DFT results

According to r2SCAN, the 197Au Mössbauer spectrum of MgPtAu [Cmcm] has a quadrupole splitting (Au) of 1.47 mm/s, a field gradient Vzz (Au) of 12.2 ×10²¹ V/m² and a field gradient's asymmetry (Au) of 0.92.